DFT results

[MACE-MPA-0 (machine-learned potential)] ScHfIrAg (space group F-43m, cubic): VRH shear modulus G = 38.11 GPa, Young's modulus (Voigt–Reuss–Hill average) = 104.9 GPa, elastic stiffness c11 = 176.2 GPa, elastic stiffness c12 = 123.5 GPa, elastic stiffness c44 = 48.83 GPa, Hill-averaged Poisson ratio = 0.376
[SevenNet-l3i5 (machine-learned potential)] Ta4Ti3 (space group P6/mmm, hexagonal): VRH shear modulus G = 32.46 GPa, Young's modulus (Voigt–Reuss–Hill average) = 91.56 GPa, elastic stiffness c11 = 218.1 GPa, elastic stiffness c12 = 156.3 GPa, elastic stiffness c13 = 148.9 GPa, elastic stiffness c33 = 192.7 GPa
[PET-MAD-S 1.6 (machine-learned potential)] CaSnS2 (space group P4/mmm, tetragonal): VRH shear modulus G = 30.07 GPa, Young's modulus (Voigt–Reuss–Hill average) = 76.90 GPa, elastic stiffness c11 = 98.41 GPa, elastic stiffness c12 = 52.26 GPa, elastic stiffness c13 = 23.15 GPa, elastic stiffness c33 = 126.7 GPa
[PET-MAD-S 1.6 (machine-learned potential)] RbLi2Sb (space group R-3m, rhombohedral): VRH shear modulus G = 12.57 GPa, Young's modulus (Voigt–Reuss–Hill average) = 30.15 GPa, elastic stiffness c11 = 61.77 GPa, elastic stiffness c12 = 7.15 GPa, elastic stiffness c13 = 1.06 GPa, elastic stiffness c33 = 24.77 GPa
[PET-OMAD-S (machine-learned potential)] MgYAg2 (space group Fm-3m): VRH shear modulus G = 21.64 GPa, Young's modulus (Voigt–Reuss–Hill average) = 58.82 GPa, elastic stiffness c11 = 91.71 GPa, elastic stiffness c12 = 58.63 GPa, elastic stiffness c44 = 25.90 GPa, Hill-averaged Poisson ratio = 0.359
[PBEsol] ordered MgSnSe1.5Te0.5 (space group Cm, monoclinic): VRH shear modulus G = 27.04 GPa, Young's modulus (Voigt–Reuss–Hill average) = 69.17 GPa, Hill-averaged Poisson ratio = 0.279, speed of sound (longitudinal, polycrystalline) = 4.025 km/s, vt (polycrystal) = 2.229 km/s
[PET-OMat-S (machine-learned potential)] SrRu2SiP (space group I4mm, tetragonal): VRH shear modulus G = 66.02 GPa, Young's modulus (Voigt–Reuss–Hill average) = 155.0 GPa, elastic stiffness c11 = 230.2 GPa, elastic stiffness c12 = 82.06 GPa, elastic stiffness c13 = 32.69 GPa, elastic stiffness c33 = 78.14 GPa
[PET-OMat-S (machine-learned potential)] TiNbMoAl5 (space group P4/mmm): VRH shear modulus G = 57.89 GPa, Young's modulus (Voigt–Reuss–Hill average) = 149.9 GPa, elastic stiffness c11 = 168.4 GPa, elastic stiffness c12 = 132.6 GPa, elastic stiffness c13 = 79.11 GPa, elastic stiffness c33 = 181.8 GPa
[PET-MAD-S 1.6 (machine-learned potential)] SnPbAuCl7 (space group P1, triclinic): VRH shear modulus G = 7.84 GPa, Young's modulus (Voigt–Reuss–Hill average) = 19.67 GPa, Hill-averaged Poisson ratio = 0.255, speed of sound (longitudinal, polycrystalline) = 2.286 km/s, vt (polycrystal) = 1.310 km/s, elastic Debye temperature θD = 142.6 K
[PBEsol] Na2CsNbO4 (space group I-42m, tetragonal): VRH shear modulus G = 18.29 GPa, Young's modulus (Voigt–Reuss–Hill average) = 47.68 GPa, elastic stiffness c11 = 82.82 GPa, elastic stiffness c12 = 30.57 GPa, elastic stiffness c13 = 25.13 GPa
[MACE-MPA-0 (machine-learned potential)] Ca2LaTaO6 (space group R-3, rhombohedral): VRH shear modulus G = 60.36 GPa, Young's modulus (Voigt–Reuss–Hill average) = 155.7 GPa, elastic stiffness c11 = 230.1 GPa, elastic stiffness c12 = 101.9 GPa, elastic stiffness c13 = 69.29 GPa, elastic stiffness c33 = 185.3 GPa
[EAM (force field)] TiNi2 (space group Fd-3m): VRH shear modulus G = 67.16 GPa, Young's modulus (Voigt–Reuss–Hill average) = 174.3 GPa, elastic stiffness c11 = 217.2 GPa, elastic stiffness c12 = 106.9 GPa, elastic stiffness c44 = 76.61 GPa, Hill-averaged Poisson ratio = 0.298
[PET-OMat-S (machine-learned potential)] Ag2SbAlTe4 (space group I-4, tetragonal) (remark: doubtful: the cell is unstable against strain in DFT): VRH shear modulus G = 6.36 GPa, Young's modulus (Voigt–Reuss–Hill average) = 18.05 GPa, elastic stiffness c11 = 43.95 GPa, elastic stiffness c12 = 32.68 GPa, elastic stiffness c13 = 33.59 GPa, elastic stiffness c33 = 47.83 GPa
[PET-MAD-S 1.6 (machine-learned potential)] CsKZrF6 (space group P312, trigonal): VRH shear modulus G = 5.56 GPa, Young's modulus (Voigt–Reuss–Hill average) = 15.06 GPa, Hill-averaged Poisson ratio = 0.354, speed of sound (longitudinal, polycrystalline) = 2.857 km/s, vt (polycrystal) = 1.358 km/s, elastic Debye temperature θD = 159.7 K
[PET-OMAD-S (machine-learned potential)] YAuTe2 (space group R-3m): VRH shear modulus G = 5.95 GPa, Young's modulus (Voigt–Reuss–Hill average) = 16.95 GPa, Hill-averaged Poisson ratio = 0.424
[MACE-MPA-0 (machine-learned potential)] Zr2NbRh (space group P4/mmm, tetragonal) (remark: doubtful: the cell is unstable against strain in DFT): VRH shear modulus G = 40.12 GPa, Young's modulus (Voigt–Reuss–Hill average) = 109.8 GPa, elastic stiffness c11 = 216.8 GPa, elastic stiffness c12 = 124.3 GPa, elastic stiffness c13 = 89.72 GPa, elastic stiffness c33 = 215.4 GPa
[MACE-MPA-0 (machine-learned potential)] Ta2ZrMoP4 (space group Pmm2, orthorhombic): VRH shear modulus G = 103.0 GPa, Young's modulus (Voigt–Reuss–Hill average) = 259.1 GPa, Hill-averaged Poisson ratio = 0.257, speed of sound (longitudinal, polycrystalline) = 5.930 km/s, vt (polycrystal) = 3.390 km/s, elastic Debye temperature θD = 449.0 K
[PET-OMat-S (machine-learned potential)] ordered Rb0.5K0.5ZnBi (space group P-3m1, trigonal): VRH shear modulus G = 13.20 GPa, Young's modulus (Voigt–Reuss–Hill average) = 32.06 GPa, elastic stiffness c11 = 56.08 GPa, elastic stiffness c12 = 14.86 GPa, elastic stiffness c13 = 4.43 GPa, elastic stiffness c33 = 25.28 GPa
[GFN1-xTB (tight binding)] PbSi3CGe3 (space group Pmm2, orthorhombic): VRH shear modulus G = 37.95 GPa, Young's modulus (Voigt–Reuss–Hill average) = 98.64 GPa, Hill-averaged Poisson ratio = 0.299, speed of sound (longitudinal, polycrystalline) = 5.119 km/s, vt (polycrystal) = 2.739 km/s, elastic Debye temperature θD = 328.1 K
[PET-OMat-S (machine-learned potential)] NbWSiC3 (space group P3m1, trigonal): VRH shear modulus G = 54.34 GPa, Young's modulus (Voigt–Reuss–Hill average) = 149.6 GPa, elastic stiffness c11 = 294.9 GPa, elastic stiffness c12 = 134.0 GPa, elastic stiffness c13 = 142.6 GPa, elastic stiffness c33 = 404.8 GPa
[PET-OMat-S (machine-learned potential)] ScIrCoIn (space group F-43m): VRH shear modulus G = 63.18 GPa, Young's modulus (Voigt–Reuss–Hill average) = 166.6 GPa, elastic stiffness c11 = 211.8 GPa, elastic stiffness c12 = 123.5 GPa, elastic stiffness c44 = 80.30 GPa, Hill-averaged Poisson ratio = 0.319
[LDA] CsInCl2 (space group R-3m): VRH shear modulus G = 7.66 GPa, Young's modulus (Voigt–Reuss–Hill average) = 20.71 GPa, elastic stiffness c11 = 35.80 GPa, elastic stiffness c12 = 17.29 GPa, elastic stiffness c13 = 21.07 GPa
[PET-OMat-S (machine-learned potential)] GaB3As2BiSb (space group Cm, monoclinic): VRH shear modulus G = 47.06 GPa, Young's modulus (Voigt–Reuss–Hill average) = 117.3 GPa, Hill-averaged Poisson ratio = 0.246, speed of sound (longitudinal, polycrystalline) = 4.731 km/s, vt (polycrystal) = 2.745 km/s, elastic Debye temperature θD = 337.7 K
[r2SCAN] Cd5PbSe6 (space group C2/m, monoclinic): VRH shear modulus G = 29.99 GPa, Young's modulus (Voigt–Reuss–Hill average) = 77.92 GPa, highest Γ-point phonon frequency of the simulation cell = 168.3 cm⁻¹, formation energy referenced to the Fm-3m phases of PbSe and CdSe = -3.33 meV/atom, Hill-averaged Poisson ratio = 0.299, speed of sound (longitudinal, polycrystalline) = 3.818 km/s
[EAM (force field)] Ag10PtAu (space group Fmmm, orthorhombic): VRH shear modulus G = 33.70 GPa, Young's modulus (Voigt–Reuss–Hill average) = 91.59 GPa, highest Γ-point phonon frequency of the simulation cell = 182.4 cm⁻¹, formation energy referenced to the Pmmm phases of Ag5Pt and Ag5Au = 15.94 meV/atom, Hill-averaged Poisson ratio = 0.359, speed of sound (longitudinal, polycrystalline) = 3.539 km/s
[PET-OMAD-S (machine-learned potential)] SrCa2LiN (space group P4/mmm): VRH shear modulus G = 22.93 GPa, Young's modulus (Voigt–Reuss–Hill average) = 57.05 GPa, elastic stiffness c11 = 75.22 GPa, elastic stiffness c12 = 20.94 GPa, elastic stiffness c13 = 19.26 GPa, elastic stiffness c33 = 65.82 GPa
[SevenNet-l3i5 (machine-learned potential)] HfCuPtPd (space group Pmmm, orthorhombic): VRH shear modulus G = 54.89 GPa, Young's modulus (Voigt–Reuss–Hill average) = 149.7 GPa, Hill-averaged Poisson ratio = 0.364, speed of sound (longitudinal, polycrystalline) = 4.221 km/s, vt (polycrystal) = 1.954 km/s, elastic Debye temperature θD = 261.7 K
[PET-OMat-S (machine-learned potential)] ordered Ga0.625Al0.375Sb (space group P3m1, trigonal): VRH shear modulus G = 27.70 GPa, Young's modulus (Voigt–Reuss–Hill average) = 68.92 GPa, elastic stiffness c11 = 84.95 GPa, elastic stiffness c12 = 29.99 GPa, elastic stiffness c13 = 19.84 GPa, elastic stiffness c33 = 94.84 GPa
[PBEsol] MgHfF6 (space group R-3, rhombohedral): VRH shear modulus G = 36.33 GPa, Young's modulus (Voigt–Reuss–Hill average) = 89.73 GPa, elastic stiffness c11 = 100.5 GPa, elastic stiffness c12 = 18.55 GPa, elastic stiffness c13 = 45.29 GPa
[PET-OMAD-S (machine-learned potential)] HfZrPb4 (space group P-1): VRH shear modulus G = 20.26 GPa, Young's modulus (Voigt–Reuss–Hill average) = 55.65 GPa, highest Γ-point phonon frequency of the simulation cell = 147.6 cm⁻¹, formation energy referenced to the Cmcm phases of ZrPb2 and HfPb2 = -2.877 meV/atom, Hill-averaged Poisson ratio = 0.373, speed of sound (longitudinal, polycrystalline) = 2.855 km/s
[PET-OMAD-S (machine-learned potential)] SrCa2Ag2Zn (space group C2/m, monoclinic): VRH shear modulus G = 18.91 GPa, Young's modulus (Voigt–Reuss–Hill average) = 48.19 GPa, highest Γ-point phonon frequency of the simulation cell = 182.4 cm⁻¹, formation energy referenced to the Cmmm phases of Ca3Ag2Zn and Sr3Ag2Zn = 12.37 meV/atom, Hill-averaged Poisson ratio = 0.275, speed of sound (longitudinal, polycrystalline) = 3.526 km/s
[MACE-MPA-0 (machine-learned potential)] LaLu2Y3Bi6 (space group C2/m): VRH shear modulus G = 29.29 GPa, Young's modulus (Voigt–Reuss–Hill average) = 73.90 GPa, highest Γ-point phonon frequency of the simulation cell = 147.7 cm⁻¹, formation energy referenced to the R-3m phases of LaYBi2 and LuYBi2 = 7.488 meV/atom, Hill-averaged Poisson ratio = 0.261, speed of sound (longitudinal, polycrystalline) = 3.234 km/s